Calculated properties

crystal  space group  case  functional  result
Pd8Mo  #139  -  DFT (r2SCAN)  volume 14.9 Å³ per atom
TaYN2  #166  lanthanum substituting for yttrium (La(Y)), 1 of 7 replaced  DFT (r2SCAN)  lattice constant a 3.247 Å; lattice constant c 16.25 Å; mean distance from the doped site to its 6 nearest neighbours 2.498 Å; change in volume per atom 1.734 %
GaAl2Cu2NiZrSc2  #38  -  hybrid DFT (HSE06)  calculated band gap 0.00 eV
Sn4AgSe5  #87  (110) facet, thickness t = 19.6 Å  r2SCAN+SOC  density of states within about 0.2 eV of the Fermi level 0.308 states/eV per atom